Calculated properties

At the LAK level, MgZn2O3 (P-3m1, No. 164) (remark: doubtful: it includes the strain energy of another functional's geometry) shows a ΔE (vs. Imm2 phase) of 71.41 meV per atom.